DFT results

r2SCAN run on Ga4CuPd3Ca2 [No. 115] finished: theoretical band gap = 0.0 eV
r2SCAN run on Ag5Se2S [Imm2] finished: second-order elastic constant C44 = 13.3 GPa, second-order elastic constant C55 = 12.6 GPa, second-order elastic constant C66 = 5.9 GPa
r2SCAN run on Rh2MgBa3O9 [No. 194] finished: magnetic moment per atom = 0.0 μ_B/atom
r2SCAN run on Rh4WMg3 [No. 139] finished: shortest Mg–Rh bond length = 2.63 angstrom, shortest W–Rh bond length = 2.63 angstrom
r2SCAN shifted to the HSE06 gap run on LiP2 [P21/c] finished: long-wavelength refractive index = 2.74, ε∞ = 7.52, n(589 nm) = 3.04, long-wavelength refractive-index anisotropy = 0.176, Δn at 589 nm = 0.283, direct absorption onset at α = 1 μm⁻¹ = 2.35 eV
r2SCAN run on Fe2MgSc6 [No. 71] finished: μ0M = 0.11 T, spin polarization of the density of states at the Fermi level = -12 %
r2SCAN+rVV10 run on AlGaAu2Se4 [No. 82] finished: Se 4p orbital occupancy per atom = 4.6, occupied Se 4p band centre relative to the VBM = -3.79 eV
r2SCAN run on IrSrO3 [No. 15] finished: Bader partial charge averaged over Sr sites = 1.63 e, Bader partial charge averaged over Ir sites = 1.74 e, Bader partial charge averaged over O sites = -1.12 e
r2SCAN run on Sn9Ag2Ba3 [No. 71] finished: ωp = 3.40 eV, √⟨v_F²⟩ = 7.34 ×10⁵ m/s, ρ0 × λ = 34.5 ×10⁻¹⁶ Ω m², lowest Drude plasma frequency = 2.55 eV, maximum plasma frequency = 4.53 eV, ρλ along the most favorable axis = 22.2 ×10⁻¹⁶ Ω m²
r2SCAN run on Ti2RuAl [P4/mmm] finished: shortest Ti–Ru bond length = 2.66 angstrom, shortest Ti–Al bond length = 2.74 angstrom
HSE06 run on C16H18Br2N2Zn [No. 11] finished: theoretical band gap = 2.7 eV
r2SCAN+rVV10 run on HfVSe4 [C2/m] finished: ρλ along the worst axis = 126 ×10⁻¹⁶ Ω m², spin polarisation of the current = 22 %